Formula	Symmetry	Case	Functional	Remark	Result
amorphous In-Ga-O with In:Ga = 1:2	-	In atom (bonded to 7 O; 3.54 Å from the defect) at an O vacancy holding one H (charge -1; as H on metal; the missing O was bonded to 2 Ga; nearest metals Ga at 1.4 Å, Ga at 1.7 Å, Ga at 2.6 Å, In at 2.9 Å and In at 3.5 Å)	LAK on r2SCAN geometries	such values missed their lab check, which had only other elements; a learned potential made the glass; metals trap two of the electrons, and in HSE06 such forms are almost never as stable as charge +1	quadrupole coupling constant C_Q of ¹¹⁵In -73 MHz
YAG garnet	-	Ca_Y center	DD-RSH-CAM	a lower state may be missing; a charge may not be stable; the carriers may be the host's own; the host's gap may be too wide; this method missed its lab check	ε(+1/0) − E_v 1.87 eV; E_c − ε(+1/0) 6.21 eV
oxygen interstitial near the heterointerface of an amorphous SiO2 film on amorphous InGaZnO4	-	on the a-SiO2 side, 1.8 Å from interface 1, bonds to Si: 2 at charge +2, 2 at charge -2	hybrid DFT (HSE06)	one site in one model; includes a wider rearrangement of the stack; the defect moves or rebonds away from this site; not converged with the cell's size; this method missed its lab check	effective correlation energy U for defect charge q = 0 1.48 eV
amorphous In-Ga-Zn-O (In:Ga:Zn = 1:1:4)	-	O atom (bonded to 2 In, 1 Ga and 1 Zn; 3.68 Å from the defect) at interstitial H (charge -1; as a hydroxyl; nearest metals Ga at 2.4 Å, Ga at 2.6 Å, Ga at 2.6 Å, Zn at 2.7 Å and Zn at 2.8 Å)	DFT (r2SCAN)	not checked against measurements; a learned potential made the glass; it may ionize in a larger cell; metals trap two of the electrons, and in HSE06 such forms are almost never as stable as charge +1; includes a lasting rearrangement of the glass; without the cell's charged background, about 0.2 eV higher per unit of positive charge; with the core hole its sign may differ	O 1s XPS binding energy shift (initial-state approximation) referenced to the mean of all O sites in the defect-free film 0.00 eV; initial-state O 1s core-level binding energy shift relative to the same atom in the defect-free structure -0.01 eV
germanium nitride (Ge3N4)	P63/m	β-Si3N4 structure, uniaxial tensile stress along [10-10]	DFT (r2SCAN)	on a k-mesh that may miss the band edges	computed energy gap E_g at tensile strain ε = 12.5% 1.16 eV; computed energy gap E_g at tensile strain ε = 15% 0.78 eV; computed energy gap E_g at tensile strain ε = 17.5% 0.44 eV; computed energy gap E_g at tensile strain ε = 20% 0.14 eV; computed energy gap E_g at tensile strain ε = 22.5% 0.00 eV
SiHCl3 adsorbed on bare wurtzite ZnO(10-10)	-	coverage 0.75 per nm², reacted: split into SiHCl2 (on O and Zn) and Cl (on Zn), 1 Si-Cl bond opened	HSE06-D3//r2SCAN+rVV10	not checked against measurements; other products may be lower	reactive adsorption energy relative to the gas-phase molecule (negative = exothermic) -2.95 eV
gaseous AlH(nBu)	-	name: butylhydridoaluminium	binary-encounter-Bethe (BEB) theory on G0W0 levels//ωB97X-D3(BJ)	not checked against measurements	total ionisation cross section σ_ion for 8 eV electrons 0.160 Å²; total ionisation cross section σ_ion for 10 eV electrons 0.634 Å²; total ionisation cross section σ_ion for 12 eV electrons 1.33 Å²; total ionisation cross section σ_ion for 15 eV electrons 3.31 Å²; total ionisation cross section σ_ion for 20 eV electrons 7.08 Å²; total ionisation cross section σ_ion for 30 eV electrons 12.1 Å²
MoO2Cl2 on Ge(111) whose top Ge atoms each carry one H	-	undissociated, 0.80 molecules/nm²	HSE06-D3//r2SCAN+rVV10	not checked against measurements	E_ads (negative for stable adsorption) -0.52 eV
gaseous Ge(dmae)2	-	name: bis(2-dimethylaminoethoxo)germanium	ωB97M-V//ωB97X-D3(BJ)	not checked against measurements; the ion is at best metastable	adiabatic electron affinity (rearranged anion) -0.62 eV; vertical detachment energy of the isomerized anion 0.69 eV
SiH4 on Si-terminated NbSi2(10-12) with a preadsorbed N(CH3)2 density of 3.9 × 10¹⁴ cm⁻²	-	1.53 nm² surface supercell	RPBE//rev-vdW-DF2	the same calculation in rev-vdW-DF2 missed its lab check on clean surfaces; the layer rearranges into a higher form than its reference, and a lower one may exist; it may split as it lands	adsorption energy (negative values indicate binding) 0.63 eV
bare W(110) surface	-	band of the W-O stretch of O bonded to Mo and three W (mixed with the antisymmetric W-O stretch of O bonded to Mo and three W; antisymmetric Mo-O stretch of O bonded to Mo and three W; the 3rd highest in wavenumber of 3 such; one mode per cell) at the reacting site after the step MoO2Cl* → MoO2* + Cl* (earlier: MoO2Cl2 dissociates at its bond to Cl), 1.1 nm² supercell	rev-vdW-DF2	not checked against measurements; other bonds also changed, which the equation doesn't show; the product may have lower forms	integrated IR absorption intensity per cell, polarised along the surface normal 0.0 km/mol
CH2CH2OH on F/Ru(0001) at an F precoverage of 11.8 atoms/nm²	-	1.02 nm² surface supercell	optB88-vdW//rev-vdW-DF2	the same calculation in rev-vdW-DF2 missed its lab check on clean surfaces	formation energy relative to CH4(g), H2O(g) and H2(g) 1.58 eV; weakening of adsorption relative to the clean surface (positive if weaker) 0.37 eV
GaP (F-43m) with Sn replacing 3.12% of the Ga atoms (7.7×10²⁰ cm⁻³)	-	periodic dopants in charge state q = 0, undoped lattice parameters from r2SCAN, w/o SOC	HSE06 on r2SCAN geometries	not checked against measurements	free-electron count per dopant 1; computed band gap E_g of the undoped host 2.262 eV
TiN	Fm-3m	Ir migration by the vacancy mechanism, on Ti's site, paired with a vacancy of Ti	PBEsol on r2SCAN geometries	not checked against measurements	binding energy of the solute–vacancy pair (positive values mean binding) 0.41 eV
amorphous In-Ga oxide (In:Ga = 1:1)	-	In atom (with a share of the trapped electrons; neighbours O at 2.12, 2.14, 2.16, 2.18 and 2.20 Å; nearest metal Ga at 3.04 Å; 2.37 Å from the defect) at an O vacancy (charge 0; the missing O was bonded to 3 In and 1 Ga; nearest metals In at 1.7 Å, In at 2.0 Å, In at 2.4 Å, Ga at 2.4 Å and Ga at 3.4 Å)	DFT (r2SCAN)	a learned potential made the glass	change in s-orbital occupation in the atomic sphere relative to the same atom in the defect-free structure 0.04
single Pd adatom on a 1-ML pseudomorphic Pd film on Cu(100)	-	-	RPBE	not checked against measurements; it may sink or react before it hops; the adatom is partly embedded, or the surface buckles under it; the added element's arrangement is assumed	lowest hopping diffusion barrier 0.498 eV
amorphous Al2O3 on an amorphous InGa3Zn2O8 substrate	-	added O atom (bonded to 1 Al at 1.77 Å and 2 Ga at 1.97 to 2.01 Å; 0.8 Å into the amorphous InGa3Zn2O8 from the interface) at interstitial O (charge -2; 0.8 Å into the amorphous InGa3Zn2O8 from the interface) in a stack	HSE06 ΔSCF	atoms' shifts narrowly missed their lab check; one small model of the interface; includes a wider rearrangement of the stack; atoms move off their sites	ΔE_B(O 1s) referenced to the average line position inside the a-InGa3Zn2O8 layer without the defect -0.75 eV
argutite (germania)	-	Os_Ge center, lowest formation energy configuration for each q	DD-r2SCAN	the spin is unsure; the supercell may bias an open shell's anisotropy; not checked against measurements	lowest principal value of the defect elastic dipole, q = +1, Fermi energy at the valence-band maximum (expansion positive) 6.7 eV; intermediate principal component of the defect elastic dipole in charge state +1, Fermi energy at the valence-band maximum, positive for a defect that expands the host 9.7 eV; largest elastic dipole eigenvalue at charge +1, Fermi energy at the valence-band maximum (positive if the lattice expands) 13.5 eV
R3m γ-InSe with 3.12% As_Se (As concentration 5.3×10²⁰ cm⁻³)	-	bulk layered, fixed cell of the undoped crystal (r2SCAN+rVV10), periodic neutral dopants, lower-half site (along z) with 3 In nearest neighbors, 3m site, SOC excluded	LAK on r2SCAN+rVV10 geometries	not checked against measurements; another form is close in energy, and other methods may prefer it	p/N_A 1
WH2(O)F2 + SiH4 → WH3(O)F + SiH3F (gas-phase ligand exchange)	-	-	ωB97M-V//ωB97X-D3(BJ) (ωB97X-V for some structures)	-	Eckart tunnelling correction κ for the highest-energy TS at 100 °C 1; Eckart tunnelling correction κ for the highest-energy TS at 200 °C 1; Eckart tunnelling correction κ for the highest-energy TS at 300 °C 1; Eckart tunnelling correction κ for the highest-energy TS at 400 °C 1
amorphous SiO2 with a surface F coverage of 4.1 nm⁻²	-	etch step (*O)SiF3 + H2O(g) → *OH + SiF3(OH)(g) (H2O breaking the last Si-O back bond; once the site has reacted with 2 HF), Si site with initial Si-F bond lengths of 1.56, 1.57 and 1.57 Å and Si-O of 1.60 Å, cleavage of the 1.60 Å bond, 1.45 nm² surface cell	rev-vdW-DF2//r2SCAN+rVV10	r2SCAN+rVV10 missed its lab check on barriers; one patch of a glass that a learned potential made; one site of one small amorphous model; the surface is metastable, as it has a lower form	activation barrier relative to the adsorbed reactants 1.13 eV; ΔE_TS vs. isolated reactants 0.56 eV; E(TS) − E(adsorbed products) 0.81 eV
diamond(111), with one H on each top C atom	-	ordered monolayer of the alkene C12H7F17 (C-H* + R-CH=CH2 → C-CH2CH2R*, R = 1H,1H,2H,2H-perfluorodecyl), 3.65 molecules per nm², 2 per cell	optB88-vdW on rev-vdW-DF2 geometries	not checked against measurements	per-molecule reaction energy ΔE_r (from the uncoated surface and gaseous reactant, ΔE_r < 0 favorable) -1.41 eV
O vacancy in the vicinity of the a-HfO2/a-La2O3 interface	-	1.2 Å from interface 1 in a-La2O3, coordinated by 1 Hf and 3 La	hybrid DFT (HSE06)	one site in one model; the glass itself may hold the carrier; this method missed its lab check	defect level (0/-1) above E_V of a-La2O3 4.33 eV; conduction band minimum of amorphous La2O3 minus the (0/-1) charge transition level 0.40 eV; defect level (0/-1) above E_V of a-HfO2 5.01 eV; conduction band minimum of amorphous HfO2 minus the (0/-1) charge transition level 0.54 eV; defect level (-1/-2) above E_V of a-La2O3 4.55 eV; conduction band minimum of amorphous La2O3 minus the (-1/-2) charge transition level 0.17 eV
cyclo[CH(SiH3)CHCHCHCH] adsorbed on Ni/Si-terminated NiSi(010) (axes b < a < c)	-	-	rev-vdW-DF2	-	change in zero-point energy upon adsorption 0 eV; q_ads (Bader) -1.24 e; adsorbate-induced work function change, one adsorbate per 1.16 nm² -0.69 eV; highest harmonic vibrational frequency of the adsorbate 3106 1/cm